Simulation summary

formula, symmetry, functional, result
Ni2YLiAs2, "P-3m1, trigonal", r²SCAN, ħω_p (r²SCAN) 4.82 eV; ρ(300 K) for 8 nm × 8 nm wire from r2SCAN 31.3 micro-ohm cm; r2SCAN electron-phonon resistivity at 77 K in the Ziman approximation 3.40 micro-ohm cm; temperature coefficient of resistivity (TCR) due to electron-phonon scattering at 300 K 0.36 % per K; Drude momentum relaxation time at T = 300 K calculated with r²SCAN 10.1 fs; ρ_max/ρ_min over crystal directions in r2SCAN 1.29
α2-GaTi3, -, r²SCAN, "ħω_p (r²SCAN) 2.50 eV; ρ(300 K) for 8 nm × 8 nm wire from r2SCAN 40.0 micro-ohm cm; r2SCAN electron-phonon resistivity at 77 K in the Ziman approximation 5.64 micro-ohm cm; phonon-limited temperature coefficient of resistivity α (r2SCAN, 300 K) 0.38 % per K; Drude momentum relaxation time at T = 300 K calculated with r²SCAN 15.2 fs; ratio of the resistivity along the least conductive direction to that along the most conductive 2.89"